{"formula": "delafossite CuAlO2", "sg": "R-3m", "case": "(11-20) surface, 7.1 Å film", "xc": "r2SCAN meta-GGA", "valence band maximum below the vacuum level [eV]": 4.6}